Simulation summary

## substitutional Si_Zr defect at the (100) 180° domain wall of Pca2_1 ZrO₂, with the tetragonal pattern reversed and the polar layers in register, charge 0, defect at (0, 0, 0) of the non-polar parent's cell, one defect per 51 Å² of wall
r2SCAN+rVV10 results
shortest Si bond length at the most stable site at the domain wall: 1.64 Å
Q_B(Si), lowest-energy site at the wall: 3.27 e
distance from Si to its nearest bonded neighbor in the preferred domain: 1.67 Å
net Bader charge of Si in the lower-energy domain: 3.30 e

## α-quartz silica [P3₂21], Fe(Si) defect, charge -1, spin 5/2, about C2 symmetry, nucleus: O with 1 Si at 1.58 Å and 1 Fe at 1.83 Å, 1.83 Å from the atom with the most spin, mean of 2 alike
r2SCAN on HSE06 geometries results
e²qQ/h for ¹⁷O: -2.94 MHz
spin density integrated over the atom's Voronoi cell: 0.186 electrons

## oxygen–technetium neutral-atom pair in isolation, lowest electronic state found, head-on collision, vs. center-of-mass energy
scalar-relativistic MP2 results
remark: not checked against measurements
distance of closest approach r_0 at E = 1000 eV: 0.4397 Å

## HfO2 [Pca21], interstitial Cr
HSE06 results
remark: a lower state may be missing; less sure for a partly filled d or f shell; the host's gap may be too narrow; this method missed its lab check
(+/0) CTL above the VBM: 4.80 eV
(+/0) CTL below the CBM: 1.28 eV

## TaF₇²⁻ (aq), capped trigonal prismatic, singlet
B3LYP-D4/C-PCM with no outer waters results
highest ν_harm: 604 cm⁻¹

## gaseous ZnH(OiPr)⁻, doublet, anion of: hydrido(isopropoxo)zinc
ωB97X-D3(BJ) results
remark: the ion is at best metastable
ZPVE: 2.764 eV

## orthorhombic dinickel silicide (Ni₂Si) [Pnma], Hᵢ defect, additional low-energy H_i geometry, neighbours Ni ×3 and Si ×2, nearest pristine-lattice Ni site at 1.58 Å
RPBE on rescaled r2SCAN geometries results
remark: not checked against measurements
ZPE-uncorrected site energy measured from the r2SCAN-preferred hydrogen site (coordination of 5 Ni and 1 Si): 0.16 eV

## reaction 1/6 AlH3(N(CH3)3)(g) + IrCl(CO)3(g) → Ir(s) + 1/6 AlCl3(g) + 1/6 N(CH3)3(g) + 3 CO(g) + 1/2 HCl(g)
optB88-vdW//rev-vdW-DF2 results
remark: this method missed its lab check, putting depositions too far uphill
reaction energy without zero-point or thermal corrections: 1.46 eV
ΔG_rxn (200 °C, each gas at 1 bar): -0.41 eV
ΔG_rxn (300 °C, each gas at 1 bar): -0.77 eV
ΔG_rxn (400 °C, each gas at 1 bar): -1.12 eV